Computed values

formula & symmetry & system & method & theoretical bandgap energy [eV] \\
\hline
Hf₂Sr₂O₅Te & I422, No. 97 & external pressure of 2 GPa & HSE06@PBE & 2.90 \\